Task: estimate the LDA result for hexagonal BaGeO3 (P63mc) (remark: doubtful: it includes the strain energy of another functional's geometry).
Answer: formation enthalpy -2.52 eV/atom

Task: estimate the PBEsol result for CuAu-ordered AlGaN2 (P-4m2) (under biaxial strain of +2% in the (001) plane, other dimensions fixed).
Answer: wavenumber of the lowest-lying optical phonon at the Brillouin zone centre (negative if imaginary) 251.8 cm-1